{"formula": "BaO3Pb", "sg": "#74", "xc": "DFT (PBEsol)", "remark": "doubtful: the gap is so narrow that the bands may be inverted", "electron effective mass [m_e]": 0.57}
{"formula": "Mo2Si10W3", "sg": "#12", "xc": "PET-OMat-S (machine-learned potential)", "volume [Å³/atom]": 13.6}
{"formula": "wurtzite BeTe", "sg": "#186", "xc": "DFT (PBEsol)", "formation energy [eV/atom]": -0.34}
{"formula": "Ge3Si3N8", "sg": "P-6", "case": "-0.75% biaxial strain in the (0001) plane", "xc": "DFT (PBE)", "calculated band gap [eV]": 3.15}